Crystal; Space group; System; Method; High-frequency dielectric constant used as input to AMSET
rhombohedral Sr₂PBr; R3̄m; -; perturbation theory (r2SCAN); 4.9
cesium silver bismuth chloride double perovskite; -; -; perturbation theory (r2SCAN); 3.8
orthorhombic BaLaCuTe₃; Pnma; -; perturbation theory (r2SCAN); 7.8
hexagonal Y₃CuSnSe₇; P6₃; -; perturbation theory (r2SCAN); 8.5
CdZn3S4; Pmn21; temperature: 600, bands: hse06, carriers: holes, doping: 19; perturbation theory (r2SCAN); 5.4
monoclinic Li₂MgHfS₄; C2/m; temperature: 600, bands: hse06, carriers: electrons, doping: 19; perturbation theory (r2SCAN); 5.9
rhombohedral Bi₂SeS₂; R3̄m; -; perturbation theory (r2SCAN); 12.9
tetragonal BeZnSi₂As₄; I4̄; -; perturbation theory (r2SCAN); 10.3
Ga8O5(BO4)(BO3)3; Cm; -; perturbation theory (r2SCAN); 3.0
rhombohedral Sb₂SeS₂; R3̄m; -; perturbation theory (r2SCAN); 17.4
beta-cadmium indium selenide; I4̄; -; perturbation theory (r2SCAN); 6.7
alpha-BaZn₂As₂; Pnma; -; perturbation theory (r2SCAN); 12.5
monoclinic Sn₂SiTe₆; C2/c; temperature: 600, bands: hse06, carriers: holes, doping: 19; perturbation theory (r2SCAN); 11.0
rhombohedral Y₃InS₆; R3; -; perturbation theory (r2SCAN); 6.1
chalcopyrite magnesium germanium arsenide; -; -; perturbation theory (r2SCAN); 10.0
BiSbTe3; R3m; -; perturbation theory (r2SCAN); 29.5
monoclinic Ba₂GeAs₂; P2₁/c; -; perturbation theory (r2SCAN); 10.2
trigonal SrZn₂N₂; P3̄m1; -; perturbation theory (r2SCAN); 7.3
monoclinic Cs₂Sb₄S₇; C2/c; -; perturbation theory (r2SCAN); 6.3
tetragonal MgBeSi₂Sb₄; I4̄; -; perturbation theory (r2SCAN); 12.1
trigonal RbCu₃Se₂; P3̄m1; -; perturbation theory (r2SCAN); 5.3
orthorhombic RbMoSbO₆; Ima2; -; perturbation theory (r2SCAN); 4.0
Cu2WO4; P-1; -; perturbation theory (r2SCAN); 6.5
hexagonal CeOBr₂; P6₃/mmc; -; perturbation theory (r2SCAN); 7.0
ZrSnSe4; Imm2; temperature: 600, bands: hse06, carriers: holes, doping: 19; perturbation theory (r2SCAN); 9.7
orthorhombic Zn₃MoN₄; Pmn2₁; -; perturbation theory (r2SCAN); 7.0
orthorhombic SrCu₂GeSe₄; Ama2; -; perturbation theory (r2SCAN); 8.2
rhombohedral CsK(BH₄)₂; R3̄m; -; perturbation theory (r2SCAN); 2.3
AgAl5Te8; P-42m; -; perturbation theory (r2SCAN); 7.3
tetragonal Al₂SiTe; I4̄2d; -; perturbation theory (r2SCAN); 9.7
tetragonal Al₂SbP; I4̄2d; -; perturbation theory (r2SCAN); 9.1
monoclinic AsS₂; P2₁; -; perturbation theory (r2SCAN); 7.4